r2SCAN on HSE06 geometries predicts that Y_La–Y_La in hexagonal lanthanum sesquioxide (space group #164) (charge -1, spin 1/2, about C1 symmetry, nucleus: La with 7 O at 2.31 to 2.77 Å, 6.65 Å from the atom with the most spin) (remark: the defect's images may have set the spin's place; the isotropic part lacks core polarization) has an isotropic ¹³⁹La hyperfine coupling a of 13.5 MHz and an axial ¹³⁹La hyperfine coupling b (A∥ = a + 2b) of -0.33 MHz.